According to HSE06 hybrid DFT, Au2 In1 (Fd-3m) has a calculated band gap of 0.00 eV.
According to r2SCAN meta-GGA, Cd4 Hg1 S2 Te3 (R3m) (remark: doubtful: the gap is so narrow that the bands may be crossed or inverted) has a calculated band gap of 0.08 eV.